Calculations on the reaction Si(CH3)2(N(C(CH3)(NCH3))(CH3))* → Me-amd* + Si(CH3)2* on Ru(0001) (Me-amd: N,N'-dimethylacetamidinate) with rev-vdW-DF2 (remark: not checked against measurements) yield a ΔE of reaction with adsorbates at infinite separation of -0.16 eV. With r2SCAN+rVV10//rev-vdW-DF2, we obtain for the elementary step BC* → C* + B* over Mo(321) (remark: not checked against measurements) a ΔE of reaction with adsorbates at infinite separation of 0.53 eV.